Simulation summary

When Sb migration by the interstitial mechanism in α-quartz GeO2 (P3121) (path: the lowest for long-range travel along one line, charge +3) is calculated with r²SCAN (remark: a rival form or path lies close; not checked against measurements), the pressure derivative of the migration barrier, dE_m/dP is 3.9 Å^3, the rate of change of the diffusion barrier with equibiaxial tensile strain in the (001) plane is -27 meV/%, the minimum strain derivative of the migration barrier over orientations, uniaxial stress along [100] (tensile strain positive) is -24 meV/% and the upper limit over orientations of the slope of hopping barrier versus tensile strain, uniaxial loading along [100] is 0 meV/%. When the Al–vacancy pair moving on the Ca sublattice in CaF₂ (Fm3̄m) (path: the lowest for long-range travel, charge -1) is calculated with HSE06 (remark: a rival form or path lies close; not checked against measurements), the pressure derivative of the migration barrier, dE_m/dP is 7.1 Å^3, the minimum ∂Em/∂ε_biax over orientations, (001) plane, tensile strain positive is -103 meV/%, the rate of change of the diffusion barrier with equibiaxial tensile strain in the (001) plane, highest value over orientations is 30 meV/%, the minimum strain derivative of the migration barrier over orientations, uniaxial stress along [110] (tensile strain positive) is -82 meV/% and the upper limit over orientations of the slope of hopping barrier versus tensile strain, uniaxial loading along [110] is 98 meV/%. When diffusion of interstitial Co in rhombohedral AlLaO₃ (path: the lowest for long-range travel, charge 0) is calculated with PBEsol (remark: rough, as the host's stress is far from linear; a rival form or path lies close; depends on the cell's size; not checked against measurements), the pressure derivative of the migration barrier, dE_m/dP is 5.1 Å^3. We ran r²SCAN on S migration by the interstitial mechanism in monoclinic ZrO2 (P21/c) (path: the lowest for long-range travel within one plane, charge +2) (remark: a rival form or path lies close; not checked against measurements) and found that its pressure derivative of the migration barrier, dE_m/dP is 10.9 Å^3, its rate of change of the diffusion barrier with equibiaxial tensile strain in the (001) plane is -55 meV/% and its dE_m/dε (uniaxial stress ∥ [100], tensile ε > 0) is 37 meV/%. When diffusion of interstitial Au in OZn (path: the lowest for long-range travel, charge +1) is calculated with HSE06 (remark: a rival form or path lies close; not checked against measurements), the pressure derivative of the migration barrier, dE_m/dP is -0.3 Å^3, the rate of change of the diffusion barrier with equibiaxial tensile strain in the (001) plane is -41 meV/%, the minimum strain derivative of the migration barrier over orientations, uniaxial stress along [100] (tensile strain positive) is -26 meV/% and the upper limit over orientations of the slope of hopping barrier versus tensile strain, uniaxial loading along [100] is 2 meV/%. We ran r²SCAN on diffusion of interstitial Ag in AlAs (path: the lowest for long-range travel, charge +1) (remark: a rival form or path lies close; not checked against measurements) and found that its pressure derivative of the migration barrier, dE_m/dP is 4.4 Å^3, its rate of change of the diffusion barrier with equibiaxial tensile strain in the (001) plane is -22 meV/%, its minimum strain derivative of the migration barrier over orientations, uniaxial stress along [110] (tensile strain positive) is -23 meV/% and its upper limit over orientations of the slope of hopping barrier versus tensile strain, uniaxial loading along [110] is 1 meV/%. When the Cd–vacancy pair moving on the Zn sublattice in sphalerite (SZn) (path: the lowest for long-range travel, charge -2) is calculated with r²SCAN (remark: a rival form or path lies close; not checked against measurements), the pressure derivative of the migration barrier, dE_m/dP is -2.7 Å^3, the minimum ∂Em/∂ε_biax over orientations, (001) plane, tensile strain positive is -29 meV/%, the rate of change of the diffusion barrier with equibiaxial tensile strain in the (001) plane, highest value over orientations is 91 meV/%, the minimum strain derivative of the migration barrier over orientations, uniaxial stress along [110] (tensile strain positive) is -16 meV/% and the upper limit over orientations of the slope of hopping barrier versus tensile strain, uniaxial loading along [110] is 67 meV/%. When the Re–vacancy pair moving on the Ta sublattice in Ta (Im3̄m) (path: the lowest for long-range travel) is calculated with RPBE (remark: the same calculation in PBEsol missed its lab check), the pressure derivative of the migration barrier, dE_m/dP is 1.4 Å^3, the minimum ∂Em/∂ε_biax over orientations, (110) plane, tensile strain positive is -17 meV/%, the rate of change of the diffusion barrier with equibiaxial tensile strain in the (110) plane, highest value over orientations is -15 meV/% and the dE_m/dε (uniaxial stress ∥ [100], tensile ε > 0) is -4 meV/%. We ran HSE06 on the In–vacancy pair moving on the Y sublattice in cubic O₃Y₂ (path: the lowest for long-range travel, charge -3) (remark: a rival form or path lies close; not checked against measurements) and found that its pressure derivative of the migration barrier, dE_m/dP is 0.1 Å^3, its minimum ∂Em/∂ε_biax over orientations, (001) plane, tensile strain positive is -121 meV/%, its rate of change of the diffusion barrier with equibiaxial tensile strain in the (001) plane, highest value over orientations is 128 meV/%, its minimum strain derivative of the migration barrier over orientations, uniaxial stress along [110] (tensile strain positive) is -116 meV/% and its upper limit over orientations of the slope of hopping barrier versus tensile strain, uniaxial loading along [110] is 84 meV/%. We ran HSE06 on diffusion of interstitial N in zircon-type O₄SiZr (path: the lowest for long-range travel, charge -3) (remark: a rival form or path lies close; not checked against measurements) and found that its pressure derivative of the migration barrier, dE_m/dP is -5.0 Å^3, its rate of change of the diffusion barrier with equibiaxial tensile strain in the (001) plane is 133 meV/%, its minimum strain derivative of the migration barrier over orientations, uniaxial stress along [100] (tensile strain positive) is 62 meV/% and its upper limit over orientations of the slope of hopping barrier versus tensile strain, uniaxial loading along [100] is 65 meV/%. We ran PBEsol on diffusion of interstitial Sb in GaP (path: the lowest for long-range travel, charge +1) (remark: a rival form or path lies close; not checked against measurements) and found that its pressure derivative of the migration barrier, dE_m/dP is -4.2 Å^3, its minimum ∂Em/∂ε_biax over orientations, (001) plane, tensile strain positive is 5 meV/%, its rate of change of the diffusion barrier with equibiaxial tensile strain in the (001) plane, highest value over orientations is 35 meV/%, its minimum strain derivative of the migration barrier over orientations, uniaxial stress along [110] (tensile strain positive) is -77 meV/% and its upper limit over orientations of the slope of hopping barrier versus tensile strain, uniaxial loading along [110] is 81 meV/%. When the Nb–vacancy pair moving on the W sublattice in W (path: the lowest for long-range travel) is calculated with r²SCAN (remark: the same calculation in PBEsol missed its lab check), the pressure derivative of the migration barrier, dE_m/dP is 0.8 Å^3, the minimum ∂Em/∂ε_biax over orientations, (110) plane, tensile strain positive is -75 meV/%, the rate of change of the diffusion barrier with equibiaxial tensile strain in the (110) plane, highest value over orientations is 45 meV/%, the minimum strain derivative of the migration barrier over orientations, uniaxial stress along [100] (tensile strain positive) is -9 meV/% and the upper limit over orientations of the slope of hopping barrier versus tensile strain, uniaxial loading along [100] is -4 meV/%. When diffusion of interstitial Au in CuAu-I ordered As₂GaIn (an ordered alloy, path: the lowest for long-range travel within one plane, charge +1) is calculated with HSE06 (remark: a rival form or path lies close; not checked against measurements), the pressure derivative of the migration barrier, dE_m/dP is -6.3 Å^3, the rate of change of the diffusion barrier with equibiaxial tensile strain in the (001) plane is 52 meV/%, the (∂Em/∂ε)_min over orientations, uniaxial stress along [100] in the tetragonal setting, tension positive is -23 meV/% and the highest slope of migration energy versus tensile strain among orientations, uniaxial stress along [100] (tetragonal axes) is 74 meV/%.